Calculated properties

PBEsol run on Tl5In3Zr2Te8 [P1] finished: formation energy = -0.41 eV per atom
HSE06 run on CoSe2 (cobalt diselenide) [C2/m], (100) facet, t_film = 8.8 Å finished: density of states within about 0.2 eV of the Fermi level = 0.467 states/eV per atom
r²SCAN run on Sc2PdZn6 [C2/m] finished: shortest distance between two atoms = 2.466 Å
DD-r2SCANH run on Na3TlI4 [Cmmm], Te_I (next to 5 Na and 1 Tl), doped with 12.5% tellurium finished: computed widest gap near the Fermi level = 2.296 eV, computed gap between filled and empty levels = 1.805 eV, net spin moment of the cell = 1 μB, largest spin moment on one atom = 0.449 μB
rMS-RPBEl run on Fe (iron) [Fm-3m], (111) facet, t_film = 11.8 Å (remark: doubtful) finished: work function = 4.42 eV; vs experiment: Fe (bcc, Im-3m): work function = 4.81 eV (single crystal, (111) face, photoemission)
HSEsol run on MnFeCoNi [I-4m2], (100) facet, t_film = 6.9 Å finished: magnetic moment = 2.42 μB per atom
PET-MAD-S 1.6 (machine-learned potential) run on Mg2RuPt9 [P4/mmm], Au_Pt (site 3 of 4), on 1 of 18 sublattice sites finished: substitution energy = 0.37 eV
r²SCAN run on MgBeSn2As4 [I-4], (100) facet, t_film = 14.4 Å finished: computed smallest direct gap = 1.197 eV